Computed values

[r2SCAN+rVV10] dimerized Si(100) (2×1) with a monolayer of H, one on each dimer atom, surface Si atom (bonded to H and 2 Si, and to Al of the adsorbate; 0.2 Å above the adsorbate-free surface's top heavy atom) beside reacted AlMe2(OiPr) (inserted into a surface Si-Si bond), coverage = 0.85/nm2 (remark: other products may be lower): bond length d(Si-H) = 1.51 angstrom, r(Si-Si) = 2.35 angstrom, distance from surface Si to the bonded Al atom of the adsorbate = 2.50 angstrom